Simulation summary

FePbGe (space group P4/mbm, No. 127) was studied in PBEsol, where its V/N equals 17.4 Å³/atom.